With optB86b-vdW on r2SCAN geometries, we obtain for titanium diffusion via vacancies in tantalum hemicarbide in #164 (on the Ta sublattice, in a pair with one Ta vacancy) (remark: not checked against measurements; activation energies built on it missed their lab check) a migration barrier within the (001) plane of 3.21 eV, an upper bound on the barrier to 3D long-range migration, E<sub>m</sub> of 5.77 eV and a highest transition-state energy among the impurity hops, referenced to the ground-state impurity–vacancy complex of 2.52 eV.